Computed values

- Au$_{4}$Sn$_{3}$Sb (space group I4/mmm): DFT (r2SCAN) formation energy from the elements -0.08 eV atom⁻¹
- Pb2Mg3SnS6 (space group P3m1): DFT (PBEsol) formation energy from the elements -0.94 eV atom⁻¹